compound	symmetry	system	theory	remark	enthalpy of solution from the pure element [eV]
Zr6RhTe2	P-62m	dilute Sn solute	DFT-r2SCAN	it replaces Te; with a chemical potential of -2.42 eV for the replaced atom	-1.95
hexagonal Ir₃Ca₅O₁₂	P6̄2m	Nb as a dilute alloying solute	DFT-r2SCAN	it replaces Ir; with a chemical potential of -1.1 eV for the replaced atom	-7.94
cubic Zn₄Pd₁₃La₆	Im3̄m	Al as a dilute alloying solute	DFT-r2SCAN	it replaces Zn; with a chemical potential of -0.63 eV for the replaced atom	-1.11
rhombohedral Al₁₂Mn₅Eu₂	R3̄m	Rh as a dilute alloying solute	DFT-r2SCAN	it replaces Mn; with a chemical potential of -0.49 eV for the replaced atom	-2.36